Simulation summary

Q: What does HSE give for Mg2SeS [P-4m2, No. 115]?
A: The calculated least direct gap is 3.83 eV and the calculated band gap with spin-orbit coupling is 3.72 eV.

Task: estimate the r²SCANh result for Ca4Sn3O10 [Cmce].
Answer: calculated least direct gap 4.11 eV and density 4.885 g/cm³